Simulation summary

MgPt₂ (Fd3̄m, No. 227) by Meep, on r2SCAN → wire-grid polarisation extinction ratio for 365 nm light 21.4 dB, TM transmittance of the wire-grid polarizer at 365 nm 65 %
Ni₂O₉V₄ (Cc, No. 9) by Meep, on r2SCAN+U with the gap of HSE06 → wire-grid polarisation extinction ratio for 365 nm light 1.9 dB, TM transmittance of the wire-grid polarizer at 365 nm 90 %
zinc-blende HgSe (F-43m) by Meep, on r2SCAN+rVV10 → wire-grid polarisation extinction ratio for 365 nm light 14.2 dB, TM transmittance of the wire-grid polarizer at 365 nm 69 %
MnCo (Pm-3m) by Meep, on r2SCAN+rVV10 → wire-grid polarisation extinction ratio for 365 nm light 38.9 dB, TM transmittance of the wire-grid polarizer at 365 nm 67 %